Simulation summary

* wurtzite AlN (P63mc), Li on Al's site next to Ti on Al's site, charge +1, spin 1, about C1 symmetry, nucleus: Al with 4 N at 1.87 to 1.89 Å, 1.89 Å from the atom with the most spin: PBEsol on HSE06 geometries (remark: the ground state is unsure; the isotropic part lacks core polarization) isotropic hyperfine parameter a for ²⁷Al -11.2 MHz, axial part b of the aluminum-27 hyperfine interaction (A∥ = A$_{iso}$ + 2b) 0.62 MHz
* sapphire (alumina), Ga atom occupying an Al lattice site neighboring a Ge atom occupying an Al lattice site, charge 0, spin 1/2, about C3 symmetry, nucleus: Al with 6 O at 1.84 to 1.98 Å, 2.85 Å from the atom with the most spin, mean of 3 alike: DD-PBE0 on HSE06 geometries (remark: this charge is never the stable one; the isotropic part lacks core polarization) isotropic hyperfine parameter a for ²⁷Al -4.48 MHz, axial part b of the aluminum-27 hyperfine interaction (A∥ = A$_{iso}$ + 2b) 0.47 MHz